Formula & Space group & Case & Method & Remark & Result \\
\hline
IrCoCuAl & F-43m & - & DFT-HSE06 & - & mean density of states in a window of roughly ±0.2 eV centred on EF 0.295 states/eV per atom; spin polarization around the Fermi energy -22.96 %; maximum spin magnetic moment on a single atom 1.814 μ_B \\
tetragonal Ga₃Ti₂ & P4/m, No. 83 & (110)-oriented surface, 4.4 Å thick & r2SCAN+SOC & doubtful: it includes the strain energy of another functional's geometry & γ_surf 2.08 J m-2 \\
PtNiCuAl & Pmmm & - & DFT-r2SCAN & - & mean density of states in a window of roughly ±0.4 eV centred on EF 0.301 states/eV per atom \\
monoclinic titanium(II) bromide (TiBr₂) & C2/m, No. 12 & neutral v_Br center (site 2 of 2), 36-site supercell & r2SCAN+D3(BJ) & - & total spin moment per cell 1 μ_B; maximum spin magnetic moment on a single atom 1.162 μ_B \\
Y2PdAuAl4 & Amm2 & - & DFT-PBEsol & - & mean density of states in a window of roughly ±0.4 eV centred on EF 0.298 states/eV per atom \\
monoclinic W₄NbS₈Se₂ & Cm, No. 8 & neutral v_W center (next to 4 S and 2 Se), 30-site supercell & r2SCAN+rVV10 & - & mean density of states in a window of roughly ±0.4 eV centred on EF 0.320 states/eV per atom \\
hexagonal SnPd₂ & P-62m, No. 189 & - & DFT-PBEsol & - & B0 156 GPa \\
triclinic RbC₂O₂ & P-1, No. 2 & As_C center, 1 of 12 replaced & DFT-r2SCAN & - & total spin moment per cell 1 μ_B; maximum spin magnetic moment on a single atom 0.139 μ_B \\